DFT results

Crystal & Case & Functional & Remark & Defect segregation energy with respect to bulk CuAl2 (negative = bound) [eV] \\
\hline
diffusion of the interstitial C along the coincidence interface of Al-terminated θ-CuAl2(001) with Ta-terminated WC-type TaN(0001) & matched at 3:15 surface cells, rotated by 15°, TaN strained by 0.1% and -3.7% & DFT-PBEsol & the same calculation in r2SCAN missed its lab check; an idealized interface; some host atoms leave their sites in the lowest form & -0.50 \\